Relaxed structures from a DFT study of an ordered monolayer of the carboxylic acid C12H25NO2 (R-COOH → RCOO* + ½ H2, R = 11-aminoundecyl) on bare Ta(110)

They can include metastable forms, forms that only their symmetry keeps from distorting, and reference structures, such as a clean host or a free molecule. Many lattices were held, and may come from another functional. Learned potentials proposed many of the starting structures, and made any amorphous part.

A slab (24 C, 48 H, 2 N, 4 O and 28 Ta atoms), relaxed in rev-vdW-DF2 with the first 14 atoms held:
106
Lattice="0 8.0679 0 -6.6556 2.6893 0 0 0 42" pbc="T T F"
Ta -1.902 1.345 1
Ta -5.705 4.034 1
Ta -2.852 4.034 1
Ta 0 4.034 1
Ta -3.803 6.723 1
Ta -0.951 6.723 1
Ta -4.754 9.412 1
Ta 0 0 3.329
Ta -3.803 2.689 3.329
Ta -0.951 2.689 3.329
Ta -4.754 5.379 3.329
Ta -1.902 5.379 3.329
Ta -5.705 8.068 3.329
Ta -2.852 8.068 3.329
Ta -1.906 1.34 5.641
Ta -3.809 6.684 5.637
Ta -4.746 9.422 5.595
Ta -5.704 4.049 5.679
Ta -2.843 4.039 5.652
Ta -0.016 4.043 5.702
Ta -0.932 6.721 5.654
Ta -6.65 2.722 7.903
Ta -3.866 2.692 7.885
Ta -2.75 7.902 7.878
Ta -5.628 8.187 7.936
Ta -1.062 2.609 8.038
Ta -1.825 5.286 8.028
Ta -4.759 5.41 8.004
O -3.839 9.093 9.289
O -1.514 0.875 9.4
O -5.512 6.671 9.514
C -2.647 1.76 9.678
O -1.167 4.041 9.669
C -6.645 7.455 9.839
H -4.779 2.85 10.845
H -3.563 4.126 10.851
H -1.735 6.505 10.853
C -2.747 2.149 11.135
H -5.779 8.925 11.143
C -6.536 8.123 11.199
C -3.853 3.185 11.355
H -1.774 2.54 11.473
H -2.961 1.226 11.709
C -1.223 5.978 11.687
H -6.153 7.37 11.917
H -1.876 5.128 11.952
H -6.098 4.352 12.323
H -0.67 7.886 12.546
H -4.794 5.52 12.55
H -3.212 7.455 12.711
C -4.187 3.463 12.817
C -1.12 6.93 12.878
C -5.22 4.583 12.959
H -4.571 2.54 13.293
H -3.267 3.736 13.372
C -2.489 7.186 13.509
H -0.435 6.513 13.643
H -0.899 3.073 13.897
H -2.865 6.24 13.942
H -2.149 1.158 14.156
H -6.226 6.89 14.2
C -5.678 4.806 14.4
H -4.611 8.705 14.397
C -0.027 3.258 14.556
C -2.503 8.269 14.586
H -6.124 3.87 14.79
H -4.795 5.01 15.038
C -3.888 8.465 15.203
H -1.779 8.005 15.382
H -2.39 4.394 15.509
H -4.23 7.51 15.644
H -3.612 2.451 15.836
H -1.068 5.525 15.825
C -0.507 3.442 15.996
H -6.062 9.923 16.049
C -1.518 4.575 16.168
H -0.958 2.494 16.349
C -3.948 9.557 16.271
H -6.291 6.32 16.655
C -5.344 9.72 16.869
H -3.232 9.309 17.079
H -3.868 5.747 17.177
H -5.647 8.763 17.333
H -0.878 0.507 17.541
H -5.088 3.719 17.472
H -2.508 6.83 17.499
C -1.995 4.731 17.611
C -2.977 5.881 17.819
C -5.453 2.769 17.907
H -2.474 3.786 17.933
H -1.115 4.87 18.27
C -0.23 0.265 18.406
H -4.789 2.539 18.764
H -0.609 7.382 18.821
H -2.281 2.047 19.027
H -6.57 4.982 19.095
C -3.432 6.02 19.27
C -0.393 1.358 19.456
H -4.067 5.156 19.535
N -4.211 7.253 19.465
H -3.556 8.041 19.564
N -1.82 1.542 19.791
H -2.537 5.969 19.93
H -4.73 7.205 20.345
H -6.521 3.751 20.38
H -1.916 2.141 20.615

A slab (24 C, 48 H, 2 N, 4 O and 28 Ta atoms), relaxed in rev-vdW-DF2 with the first 14 atoms held:
106
Lattice="0 8.0679 0 -6.6556 2.6893 0 0 0 42" pbc="T T F"
Ta -1.902 1.345 1
Ta -5.705 4.034 1
Ta -2.852 4.034 1
Ta 0 4.034 1
Ta -3.803 6.723 1
Ta -0.951 6.723 1
Ta -4.754 9.412 1
Ta 0 0 3.329
Ta -3.803 2.689 3.329
Ta -0.951 2.689 3.329
Ta -4.754 5.379 3.329
Ta -1.902 5.379 3.329
Ta -5.705 8.068 3.329
Ta -2.852 8.068 3.329
Ta -1.906 1.34 5.64
Ta -3.81 6.683 5.636
Ta -4.745 9.422 5.595
Ta -5.705 4.049 5.679
Ta -2.844 4.038 5.652
Ta -0.017 4.043 5.703
Ta -0.932 6.721 5.654
Ta -6.649 2.724 7.901
Ta -3.865 2.691 7.888
Ta -2.752 7.901 7.875
Ta -5.63 8.188 7.937
Ta -1.061 2.61 8.038
Ta -1.829 5.285 8.028
Ta -4.762 5.408 8.005
O -3.834 9.091 9.291
O -1.51 0.87 9.397
O -5.514 6.672 9.514
C -2.642 1.755 9.68
O -1.167 4.043 9.669
C -6.646 7.458 9.838
H -4.771 2.837 10.856
H -3.559 4.116 10.862
H -1.736 6.508 10.855
C -2.737 2.14 11.138
H -5.784 8.928 11.146
C -6.539 8.124 11.2
C -3.845 3.172 11.365
H -1.763 2.533 11.472
H -2.946 1.215 11.711
C -1.227 5.975 11.687
H -1.881 5.123 11.944
H -6.154 7.371 11.917
H -6.097 4.315 12.337
H -4.806 5.497 12.563
H -0.678 7.877 12.564
H -3.222 7.443 12.721
C -4.177 3.447 12.828
C -1.129 6.918 12.886
C -5.221 4.556 12.973
H -4.551 2.52 13.305
H -3.258 3.728 13.381
C -2.499 7.169 13.517
H -0.445 6.495 13.649
H -0.907 3.031 13.91
H -2.874 6.219 13.944
H -2.164 1.137 14.173
H -6.241 6.855 14.215
C -5.68 4.774 14.413
H -4.622 8.677 14.424
C -0.037 3.22 14.57
C -2.513 8.244 14.601
H -6.12 3.835 14.802
H -4.799 4.984 15.052
C -3.894 8.436 15.225
H -1.783 7.979 15.392
H -2.402 4.359 15.532
H -4.233 7.479 15.666
H -1.072 5.486 15.839
H -3.613 2.419 15.858
C -0.518 3.4 16.009
H -6.063 9.894 16.087
C -1.525 4.537 16.185
C -3.947 9.525 16.295
H -0.972 2.453 16.36
H -6.302 6.274 16.669
C -5.339 9.691 16.902
H -3.227 9.276 17.099
H -3.859 5.731 17.217
H -5.641 8.736 17.371
H -5.073 3.691 17.5
H -2.486 6.801 17.523
H -0.864 0.487 17.583
C -1.99 4.698 17.631
C -2.96 5.858 17.849
C -5.439 2.743 17.94
H -2.476 3.757 17.957
H -1.104 4.829 18.284
C -0.212 0.245 18.446
H -4.77 2.512 18.793
H -0.592 7.363 18.864
H -2.25 2.044 19.068
H -6.54 4.962 19.133
C -3.396 6 19.306
C -0.368 1.34 19.495
N -4.167 7.236 19.51
H -4.032 5.139 19.579
H -3.508 8.022 19.602
N -1.794 1.531 19.829
H -2.493 5.944 19.955
H -6.497 3.732 20.419
H -4.675 7.191 20.396
H -1.888 2.124 20.658
